Q: What does r²SCAN+rVV10 give for Y8CAs3Te4 (R-3m)?
A: The partial DOS of Y 4d states at EF per eV and Y atom is 0.61, the partial DOS of C 2p states at EF per eV and C atom is 0.075, the partial DOS of As 4s states at EF per eV and As atom is 0.004, the partial DOS of As 4p states at EF per eV and As atom is 0.080, the partial DOS of Te 5s states at EF per eV and Te atom is 0.005 and the partial DOS of Te 5p states at EF per eV and Te atom is 0.090.

Q: What does r2SCAN give for NdCu2Si2 (I4/mmm)?
A: The partial DOS of Nd 5d states at EF per eV and Nd atom is 0.39, the partial DOS of Cu 3d states at EF per eV and Cu atom is 0.086 and the partial DOS of Si 3p states at EF per eV and Si atom is 0.24.

Q: What does r2SCAN give for Ga5IrTi6 (Immm, No. 71)?
A: The partial DOS of Ti 3d states at EF per eV and Ti atom is 1.04, the partial DOS of Ir 5d states at EF per eV and Ir atom is 0.40, the partial DOS of Ga 4s states at EF per eV and Ga atom is 0.016 and the partial DOS of Ga 4p states at EF per eV and Ga atom is 0.14.

Q: What does r2SCAN give for Zn16MgCa2 (R3m, No. 160)?
A: The partial DOS of Ca 3d states at EF per eV and Ca atom is 0.66 and the partial DOS of Zn 3d states at EF per eV and Zn atom is 0.008.

Q: What does r2SCAN give for NiGeP (Pmn21, No. 31)?
A: The partial DOS of Ni 3d states at EF per eV and Ni atom is 0.16, the partial DOS of Ge 4s states at EF per eV and Ge atom is 0.017, the partial DOS of Ge 4p states at EF per eV and Ge atom is 0.11 and the partial DOS of P 3p states at EF per eV and P atom is 0.14.

Q: What does r2SCAN give for ZrLa3N4 (Cmmm, No. 65)?
A: The partial DOS of La 5d states at EF per eV and La atom is 0.29, the partial DOS of La 4f states at EF per eV and La atom is 0.047, the partial DOS of Zr 4d states at EF per eV and Zr atom is 0.23 and the partial DOS of N 2p states at EF per eV and N atom is 0.063.

Task: estimate the r2SCAN result for Zr6IrPt (I4/mmm).
Answer: partial DOS of Zr 4d states at EF per eV and Zr atom 0.81, partial DOS of Ir 5d states at EF per eV and Ir atom 0.30 and partial DOS of Pt 5d states at EF per eV and Pt atom 0.24

Q: What does r2SCAN give for NiCu2PSe4 (P1, No. 1)?
A: The partial DOS of Cu 3d states at EF per eV and Cu atom is 0.040, the partial DOS of Ni 3d states at EF per eV and Ni atom is 0.40, the partial DOS of P 3p states at EF per eV and P atom is 0.028 and the partial DOS of Se 4p states at EF per eV and Se atom is 0.085.

Q: What does r2SCAN give for GaIn2Sr5 (Pbam, No. 55)?
A: The partial DOS of Sr 4d states at EF per eV and Sr atom is 0.38, the partial DOS of In 5s states at EF per eV and In atom is 0.024, the partial DOS of In 5p states at EF per eV and In atom is 0.69, the partial DOS of Ga 4s states at EF per eV and Ga atom is 0.014 and the partial DOS of Ga 4p states at EF per eV and Ga atom is 0.57.

Q: What does r2SCAN give for AuNb14Ta (P4/mmm, No. 123)?
A: The partial DOS of Ta 5d states at EF per eV and Ta atom is 0.80, the partial DOS of Nb 4d states at EF per eV and Nb atom is 0.81 and the partial DOS of Au 5d states at EF per eV and Au atom is 0.078.

Task: estimate the r2SCAN result for Cu3IrLa2 (Fmmm, No. 69).
Answer: partial DOS of La 5d states at EF per eV and La atom 0.85, partial DOS of La 4f states at EF per eV and La atom 0.073, partial DOS of Ir 5d states at EF per eV and Ir atom 0.33 and partial DOS of Cu 3d states at EF per eV and Cu atom 0.084

Q: What does r2SCAN give for NiCu5Zn6 (Immm)?
A: The partial DOS of Ni 3d states at EF per eV and Ni atom is 0.54, the partial DOS of Cu 3d states at EF per eV and Cu atom is 0.071 and the partial DOS of Zn 3d states at EF per eV and Zn atom is 0.008.